## amorphous InGaZnO_x (In/Ga/Zn molar ratio 5/1/6), O atom (of a hydroxyl; neighbours Zn at 1.94 Å (which has 4 O), Zn at 2.22 Å (5 O), In at 2.26 Å (6 O); H at 0.991 Å; 0.99 Å from the defect) at interstitial H (charge +1; as a hydroxyl; nearest metals Zn at 2.2 Å, Zn at 2.3 Å, Zn at 2.4 Å, In at 2.8 Å and In at 2.9 Å)
r2SCAN with a full core hole results
remark: such values missed their lab check; a learned potential made the glass
shift of the onset of the O K-edge absorption (relative to the same atom without the defect): 1.76 eV
shift of the centroid of the O K-edge absorption (relative to the same atom without the defect): 0.78 eV

## cyclo[CH2CHCHCHCHCH] adsorbed on Ru(0001) precovered with 9.8 O per nm², periodic surface cell of 1.02 square nanometres
r2SCAN+rVV10//rev-vdW-DF2 results
remark: the same calculation in rev-vdW-DF2 missed its lab check on clean surfaces; an adsorbed state may be short-lived
formation energy (against CH4(g) and H2(g)): 5.39 eV
change in adsorption energy from the clean surface (positive if weaker): 0.98 eV

## a-SiOCN containing 11 at.% H (Si40O40N18C10H14 cell), one Cl2 molecule
PBE0-D3(BJ) on r2SCAN+rVV10 geometries results
remark: not checked against measurements; the glass is a bond-switching model; for the intact gas, which may also react with the glass
solution energy at the lowest site (from the free gas, negative if bound, median over 5 cells): -0.58 eV

## Nb(110) with 0.8 Br per nm² on its terrace, etch step *NbBr3 + *Br → NbBr4(g) (the Nb is an adatom, and takes Br from the terrace), 1.23 nm² cell
r2SCAN+rVV10 results
remark: the saddle may be that of another motion
zero-point correction to the activation barrier: 0.00 eV